Calculations on WGeAs (C2/m) with TASK yield a theoretical band-gap energy of 0.00 eV. Calculations on a MgF<sub>2</sub>(0 1 0) slab (Pbcn) (8.3 Å thin film) with sX-LDA yield an ionisation energy of 10.97 eV. Calculations on antiperovskite Co<sub>3</sub>InN with HSE yield a theoretical band-gap energy of 0.00 eV. Calculations on a neutral vacant In site (Va<sub>In</sub>) (11-fold site) in In<sub>6</sub>Pt<sub>4</sub>Ba (P-6m2) (pure-element reservoirs, 33-atom supercell) with GGA-PBEsol yield a ΔE<sub>f</sub> of 1.94 eV. Calculations on Zn substituting for Ga (Zn<sub>Ga</sub>) (site 1 of 3) in Ga<sub>5</sub>In<sub>2</sub>Sb<sub>7</sub> (I-4m2) (1 of 10 replaced) with GGA-PBEsol yield an energy of substitution of 0.40 eV. Calculations on an AlPd<sub>7</sub>Ge<sub>2</sub>(1 0 0) slab (I4/mmm) (8.0 Å thin film) with LDA yield an electron work function of 4.88 eV. With PET-OMat-S (machine-learned potential), we obtain for β-AlPt a bulk modulus B<sub>0</sub> of 182 GPa. With HSE12s, we obtain for Te substituting for S (Te<sub>S</sub>) (next to 4 Cd) in HgCdSSe (P3m1) (1 of 9 replaced) a theoretical widest gap in the density of states around E<sub>F</sub> of 0.600 eV and a theoretical energy separation between the highest filled and lowest empty states of 0.600 eV.